DFT results

r²SCAN with HSE06 band edges run on Mg6ZrO8 (space group Fm-3m, cubic), niobium at the zirconium position (Nb_Zr), in the growth that favours it most (remark: The perfect crystal gains by a distortion that a defect or a carrier set off in another calculation, so it is probably unstable at 0 K, and these numbers are for the undistorted form) finished: formation energy with Fermi level at valence band top (charge +1) = -4.52 eV, formation energy with Fermi level at valence band top (charge 0) = -0.02 eV, formation energy with Fermi level at valence band top (charge -1) = 5.52 eV, formation energy with Fermi level at valence band top (charge -2) = 11.86 eV
r²SCAN+rVV10 run on Sb (0001) on BaF2 (110) finished: spacing = 3.28 Å
HSE06 + spin-orbit coupling run on epsilon-indium(II) selenide (space group P-6m2, hexagonal) finished: undoped Seebeck coefficient (c, 900 K) = -14 μV/K
r²SCAN+D4 run on hcp Tb (space group P63/mmc) (remark: in its own antiferromagnetic order; 4f moments left out) finished: magnetic moment = 0.0 μB/atom [measured: saturation moment per atom 9.33 μB]
r²SCAN+rVV10 with HSE06 band edges run on Fm-3m PbS(110) on F-43m BeSe(110) (remark: this method missed its lab check) finished: conduction offset (film less substrate) = -2.44 eV
r²SCAN run on La3NiIr (space group C2/m, monoclinic), Ir-193 Moessbauer spectrometry finished: quadrupole splitting (Ir) = -2.86 mm/s, field gradient Vzz (Ir) = -17.9 ×10²¹ V/m², field gradient's asymmetry (Ir) = 0.48
r²SCAN with HSE06 band edges run on La2SiO4Se (space group Pbcm, orthorhombic), thulium at the lanthanum position (Tm_La), site 4c at 0.11 0.25 0, in the growth that favours it most (remark: further charges may be stable) finished: formation energy with Fermi level at valence band top (charge 0) = 0.64 eV
r²SCAN run on Ti4Ru3Ir (space group Pmmm, orthorhombic), Ir-193 Moessbauer spectrometry finished: quadrupole splitting (Ir) = 1.79 mm/s, field gradient Vzz (Ir) = 11.6 ×10²¹ V/m², field gradient's asymmetry (Ir) = 0.12
HSE run on CdP4 (space group P21/c), C on P's site, site 4e at 0.4 0.6 0.1 finished: transition level above valence band (0/-1) = 0.02 eV, transition level below conduction band (0/-1) = 1.01 eV
r²SCAN run on Y5AuIn4 (space group P4/mmm, tetragonal), Au-197 Moessbauer spectrometry finished: quadrupole splitting (Au) = 0.84 mm/s, field gradient Vzz (Au) = 7.95 ×10²¹ V/m², field gradient's asymmetry (Au) = 0.00
r²SCAN run on Ca2Pt3Zn (space group R-3m, rhombohedral) finished: field gradient Vzz (Pt) = -31.6 ×10²¹ V/m², field gradient's asymmetry (Pt) = 0.72
r²SCAN+rVV10 run on cubic CsH (100)/monoclinic B4C (010) stack finished: work of separation = 0.58 J/m², shortest distance across = 1.21 Å, interface dipole = -2.04 eV
r²SCAN run on Mg2AuBi (space group P4/mmm), 197Au Mössbauer spectrum finished: quadrupole splitting (Au) = 1.20 mm/s, field gradient Vzz (Au) = 11.3 ×10²¹ V/m², field gradient's asymmetry (Au) = 0.00
r²SCAN with HSE06 band edges run on ilmenite lithium metaniobate, holmium at the lithium position (Ho_Li), in the growth that favours it most (remark: further charges may be stable) finished: formation energy with Fermi level at valence band top (charge 0) = 1.90 eV
r²SCAN + spin-orbit coupling run on pyroxene NaMnGe2O6 finished: orbital moments (spins along [1 0 −0.41], Mn) = -0.004 μB
r²SCAN+rVV10 run on Cs3CaHg2Cl9 (space group P-3m1, trigonal) finished: field gradient Vzz (Hg) = -0.074 ×10²¹ V/m², field gradient's asymmetry (Hg) = 0.00